* hydrogen-passivated Si(100)-2×1 surface with one hydrogen atom on each dimer atom, etch step (*Si)2(*SiH)SiH + H2O2(g) → (*Si)2SiH(OH) + *SiH(OH) (H2O2 breaking the Si-Si dimer bond; biaxially strained by +2%), lateral cell size: 1.23 nm²: r2SCAN+rVV10 (remark: its k-points omit Γ, so the gap may be too wide) theoretical gap of the thin slab with its surface states (before the step) 1.65 eV, theoretical gap of the thin slab with its surface states (after the step, with any gaseous product gone) 1.64 eV
* a-SiO<sub>2</sub> with a free-OH surface coverage of 1.4 groups/nm², etch step (*O)3Si(OH) + HCl(g) → (*O)2SiCl(OH) + *OH (HCl breaking the Si-O back bond), scission of the 1.66 Å bond at the Si with starting Si-O bonds of 1.62, 1.64, 1.64 and 1.66 Å, in-plane cell area 1.45 nm²: r2SCAN+rVV10 (remark: one patch of a glass that a learned potential made; one site of one small amorphous model; the surface is metastable, as it has a lower form) theoretical gap of the thin slab with its surface states (before the step) 5.79 eV
* amorphous Si3N4 with 4.3 NH2 and 4.3 NH per nm², etch step (*N)3Si(NH2) + HF(g) → (*N)2SiF(NH2) + *NH (HF breaking the Si-N back bond), at the Si that starts bonded to N at 1.72, N at 1.75, N at 1.77 and N at 1.77 Å, whose 1.77 Å bond breaks, 1.16 nm² cell: HSE06-D3(BJ)//r2SCAN+rVV10 (remark: its edge-sharing tetrahedra may be unusually reactive; one patch of a glass that a learned potential made; one site of one small amorphous model; the surface is metastable, as it has a lower form) theoretical gap of the thin slab with its surface states (with the products adsorbed) 4.53 eV